## zirconium carbide (ZrC) (Fm-3m), cobalt impurity atoms dissolved, element-rich limits at μi = μi(pure element) or where a vacancy formation energy reaches zero, other compounds neglected
PBEsol on r2SCAN geometries results
remark: the same calculation in r2SCAN missed its lab check
activation energy for C-vacancy-mediated diffusion at equilibrium under Zr-rich conditions, referenced to the most stable site: 1.53 eV
activation energy for C-vacancy-mediated diffusion at equilibrium under C-rich conditions, referenced to the most stable site: 3.14 eV

## yttrium and vanadium co-doped Hf0.5Zr0.5O2, antipolar orthorhombic phase (Pbca), at 9.38% and 9.38% of cation sites, respectively, zero stress, one Hf13Zr13Y3V3O64 special quasirandom structure (SQS)
HSE06 on r2SCAN+rVV10 geometries results
remark: not checked against measurements; the polar phase is strongly distorted
highest occupied level relative to that of the polar Pca2_1 phase, aligned at the anions: 0.02 eV
anion-aligned conduction band edge, with the polar Pca21 phase's conduction band edge as zero: -0.44 eV

## w-aluminum nitride, magnesium substituting for aluminum adjacent to sulfur substituting for nitrogen, charge +1, spin 1/2, about Cs symmetry, nucleus: Mg with 4 N at 1.97 to 2.41 Å and 1 S at 2.35 Å, part of the defect, 2.12 Å from the atom with the most spin
r2SCAN on HSE06 geometries results
remark: the isotropic part lacks core polarization
isotropic part of the ²⁵Mg hyperfine tensor: 3.04 MHz
²⁵Mg axial hyperfine parameter b (A∥ = a + 2b): -1.93 MHz

## bare Mo(110) slab, Cl atom (bonded to 3 Mo of the surface; one of 4 alike) of reacted GeCl4 (split into Ge (on Mo) and 4 × Cl (on Mo)), 0.89 nm⁻² coverage
r2SCAN ΔSCF on r2SCAN+rVV10 geometries results
remark: not checked against measurements; other products may be lower
Cl 2p3/2 binding energy shift relative to Cl bonded to Ge in gas-phase GeCl4 (work function of the adsorbate-free surface added): -2.60 eV
Cl 2p3/2 BE shift, initial-state part (adsorbate-free surface WF added, reference: Cl bonded to Ge in gas-phase GeCl4): 0.36 eV
electronic relaxation part of the work-function-corrected chlorine 2p3/2 XPS shift vs. Cl attached to Ge in GeCl4 vapour (Φ of the adsorbate-free surface added): -2.96 eV

## pristine TiN(100), one impact of a neutral 35 eV Ar atom, at normal incidence, trajectory 1.08 Å from the outermost N and 1.12 Å from Ti lying 0.2 Å below the top, 0 K substrate, depths referenced to the uppermost host atom, positive downward, negative above it
r2SCAN molecular dynamics results
remark: one trajectory, not a mean
rise in potential energy 30.2 fs into the simulation: 17.47 eV
rise in potential energy 50.6 fs into the simulation: 20.83 eV
rise in potential energy 104.2 fs into the simulation: 21.12 eV
rise in potential energy 135.1 fs into the simulation: 14.65 eV
rise in potential energy 149.7 fs into the simulation: 12.17 eV
rise in potential energy 178.3 fs into the simulation: 13.23 eV

## zinc-blende GaAs (F-43m), Ga on As's site next to Si on As's site, charge 0, spin 1/2, about C1 symmetry, nucleus: Ga with 3 Ga at 2.39 to 2.52 Å, part of the defect and with the most spin
HSE06 results
remark: sensitive to the k-mesh; rough, as it's sensitive to the k-mesh; the isotropic part lacks core polarization
Fermi contact term for ⁶⁹Ga: -108 MHz
⁶⁹Ga anisotropic hyperfine parameter b (A∥ = a + 2b): 80.0 MHz

## thermal ALD of Mo2N on Mo/N-terminated β-Mo2N(001) from MoCl4, then N2H4, doses: 10 Pa for 2 s then 100 Pa for 10 s, with 5 s purges
a mean-field microkinetic model on r2SCAN+rVV10//rev-vdW-DF2 (worse than guessing on published processes) results
remark: this model missed its lab check; the model lacks some of a nitride's states, so a lack of growth may be false; saturation is unsure, as dense layers rebuild the surface; no growth of Mo2N; that may be false, as this functional puts deposition too far uphill
net Mo gain per ALD cycle at a substrate temperature of 400 °C: 0.00 atoms/nm²
net N gain per ALD cycle at a substrate temperature of 400 °C: 0.00 atoms/nm²

## amorphous indium gallium zinc oxide with an atomic ratio of In:Ga:Zn = 3:2:1, O atom (bonded to 2 In and 1 Ga; 3.00 Å from the defect) at interstitial H (charge -1; as a hydroxyl; nearest metals In at 2.6 Å, Zn at 2.6 Å, In at 2.7 Å, Ga at 2.8 Å and Ga at 3.0 Å)
LAK on r2SCAN geometries results
remark: such values missed their lab check; a learned potential made the glass; it may ionize in a larger cell; metals trap two of the electrons, and in HSE06 such forms are almost never as stable as charge +1; the sign means little, as η is near 1
C_Q(¹⁷O): -4.84 MHz

## gas-phase dissociative electron attachment e⁻ + InMe2(NMe3) → InMe(NMe3) + CH3⁻
CCSD(T)//ωB97X-D3(BJ) results
remark: not checked against measurements
thermochemical reaction threshold ΔE(0 K): 1.23 eV

## Si–O bond cleavage in SiF3-OGa(OH)2(H2O) (gallium silicate cluster model) by OH⁻ in aqueous solution, microsolvated by 3 extra waters, 1 mol/L etchant, associative route
ωB97M-V/SMD//B3LYP-D4 results
remark: this method missed its lab check; the vibrations don't confirm a saddle; includes the metal's uptake of water; the metal may hold too few waters; forms with a further bridge, which can be much lower, were left out
electronic energy of the fourth transition state relative to the separated reactants (Si-O breaks and H transfer): -110.7 kJ/mol

## 3C-silicon carbide (F-43m), silver substituting for silicon, spin state with total moment 2 μB for defect charge +1 and 3 μB for defect charge 0
HISS results
remark: such values missed their lab check
reorganization energy in charge state +1, from the optimized geometry of charge state 0: 0.22 eV
Huang–Rhys factor S for relaxation in charge state +1 from the geometry of charge state 0: 3.3
effective mode energy in charge state +1, one-dimensional +1/0 configuration coordinate: 53 meV
reorganization energy in charge state 0, from the optimized geometry of charge state +1: 0.23 eV
Huang–Rhys factor S for relaxation in charge state 0 from the geometry of charge state +1: 3.4
effective mode energy in charge state 0, one-dimensional +1/0 configuration coordinate: 55 meV

## amorphous indium gallium zinc oxide with an atomic ratio of In:Ga:Zn = 5:1:6, Zn atom (bonded to 4 O; to 5 O without the defect; 2.93 Å from the defect) at interstitial H (charge -1; as a hydroxyl; nearest metals Zn at 2.3 Å, Zn at 2.4 Å, Zn at 2.5 Å, In at 2.9 Å and Zn at 2.9 Å)
r2SCAN results
remark: such values missed their lab check; a learned potential made the glass; it may ionize in a larger cell; metals trap two of the electrons, and in HSE06 such forms are almost never as stable as charge +1; includes a lasting rearrangement of the glass
QCC C_Q for Zn-67: 37.4 MHz
EFG asymmetry parameter η: 0.46

## product complex of the gas-phase ligand exchange SiF4 + Al(N(CH3)2)3 → SiF3N(CH3)2 + Al(N(CH3)2)2F, calculated as a singlet
PBE0-D3(BJ)//ωB97X-D3(BJ) results
remark: not checked against measurements
H − H(separated reactants) at 298 K: -150.3 kJ mol⁻¹

## C on Si's site near the interface of SiO2 on the polar faces of 4H-SiC, 1.3 Å into the amorphous SiO2 from interface 2, the C face, (000-1), of 4H-SiC against SiO2, at a site bonded to 4 O
TASK results
remark: one site in one model; includes a wider rearrangement of the stack; involves a charge that breaks a bond of the interface's own; the same calculation in HSE06 missed its lab check
0/-2 trap level above the valence band edge of 4H-SiC: 1.87 eV

## reaction SiH3N(CH3)2* → SiH2N(CH3)2* + H* on Si-terminated MnP-type RhSi(011) (axes b < a < c) precovered with 7.6 Cl per nm², A = 1.58 nm²
RPBE//rev-vdW-DF2 results
remark: the layer rearranges into a higher form than its reference, and a lower one may exist; the reactant is unbound in this method, so this means little
forward activation barrier from the adsorbed reactant: 0.05 eV

## adsorbate-free Ru(0001) surface, ordered monolayer of the carboxylic acid C7HF5O2 (R-COOH → RCOO* + ½ H2, R = pentafluorophenyl), packing density 2.65 molecules/nm², 1 per supercell
rev-vdW-DF2 results
remark: this kind of calculation missed its lab check; such tilts were far too large
chain tilt with respect to the substrate normal: 1 deg